First-principles data

Cu6GeMoS8 in F-43m
functional: DFT (r2SCAN)
D_calc: 4.62 g cm⁻³
energy relative to competing phases: 47 meV per atom
cohesive energy: 3.98 eV per atom

(001) ScHfN2 surface in P4/nmm, slab: large
functional: RPBE
CO adsorption energy using the revised PBE functional of Hammer, Hansen and Nørskov: -0.52 eV